crystal	symmetry	case	theory	remark	result
ordered Sr0.5Ca0.5O	P4/mmm, tetragonal	neutral native Ca interstitial (Ca_i), 32-atom supercell	r2SCAN meta-GGA	doubtful	total spin moment per cell 0.283 μ_B; maximum site-projected spin moment 0.067 μ_B
Ag1 Ca1 Ga1 Mg1	F-43m, cubic	-	PET-OMAD-S (machine-learned potential)	-	heat of formation -0.30 eV atom⁻¹
Fe5 Si3	P63/mcm, hexagonal	vanadium substituting for Fe (8-fold site), 1 in every 20 substituted	MACE-MPA-0 (machine-learned potential)	-	ΔE_sub 0.22 eV
Nb1 O5 Ta1	C2, monoclinic	N substituting for O (N_O) (site 2 of 6), dopant: N, 10%	DFT (PBEsol)	-	total spin moment per cell 1 μ_B; maximum site-projected spin moment 0.444 μ_B
Fe3PtNi2	P4/mmm	(110) surface, 5.5 Å film	HSE06 hybrid DFT	-	computed E_gap 0.00 eV
Al3 Ga1 In4 N8	P3m1, trigonal	Sn substituting for Al (Sn_Al) (site 3 of 3), 1 in every 9 substituted	r2SCAN-L	-	ΔE_sub 3.48 eV
(10-10)-oriented Cs1 Mo2 O8 V1 surface	P-3m1, trigonal	4.9 Å slab	DFT (PBEsol)	-	maximum site-projected spin moment 0.338 μ_B
Ba1 Se3 Sr3 Te1	Immm, orthorhombic	-	HSE06 hybrid DFT	-	θD from elastic constants 235.3 K
Bi2 Ru1 Zr6	P31m, trigonal	neutral Ru on the Bi site (Ru_Bi), supercell size: 27 atoms, reference: pure elements	optB86b-vdW	doubtful: it includes the strain energy of another functional's geometry	E_f 1.38 eV
PbMn2O6	P-31m	(11-20) surface, 7.4 Å film	DFT-LDA	not the ground state	net magnetization 0.40 Bohr magnetons per atom
Br3 Cl1 I2 Ti2	Pm, monoclinic	-	DFT-LDA	doubtful: the cells may differ in a second way, such as a distortion that only some of them made, so their differences needn't come from the stated change	density of states within about 0.4 eV of the Fermi energy 1.010 states/eV per atom
Sr2CN2ClBr	Cm	-	HSE06 hybrid DFT	-	heat of formation -1.61 eV atom⁻¹
Ca3 Zn4	Immm, orthorhombic	-	r2SCAN+rVV10	-	mean atomic volume 23.9 A^3/atom
(110)-oriented half-Heusler TiNiSb surface	-	10.4 Å slab	r2SCAN meta-GGA	-	WF 4.42 eV
C1 Ge4 Sn3	P3m1, trigonal	-	DFT (PBEsol)	-	density of states within about 0.2 eV of the Fermi energy 0.132 states/eV per atom
CaS2O6	-	sheet	DFT-LDA	-	CBM depth below vacuum 2.28 eV
TiAuAl	I4mm	Pb substituting for Al, 1 in 9	HISS	-	density of states within about 0.4 eV of the Fermi energy 0.346 states/eV per atom
L12 Pd3Sn	-	As substituting for Sn (As_Sn), 1 in every 8 substituted	HSE06 hybrid DFT	doubtful: it includes the strain energy of another functional's geometry	ΔE_sub 1.45 eV
(11-20)-oriented rhombohedral perovskite barium cerate surface	-	6.2 Å slab	r2SCAN meta-GGA	-	CBM depth below vacuum 2.68 eV
(100)-oriented Ag5 Au3 surface	I-4m2, tetragonal	8.1 Å slab	HISS	-	computed E_gap 0.00 eV
(100)-oriented Au1 Ca1 Ga1 In1 surface	C2/m, monoclinic	10.4 Å slab	SOGGA	-	WF 3.13 eV
(001)-oriented Mg1 N2 Zr1 surface	Pnma, orthorhombic	11.1 Å slab	r2SCAN+D3(BJ)-ATM	-	E_surf 1.75 J m-2
GeS2 (germanium disulfide)	Fdd2, orthorhombic	Fe substituting for Ge (Fe_Ge) (site 1 of 2), 1 in every 12 substituted	r2SCAN meta-GGA	doubtful: it relaxed to a cell whose proportions differ from the given one's by over 8%	total spin moment per cell 4 μ_B; maximum site-projected spin moment 3.230 μ_B
HfZrSn	Pnma	neutral Sn vacancy, 24-atom cell, from the pure elements	r2SCAN meta-GGA	-	E_f 3.75 eV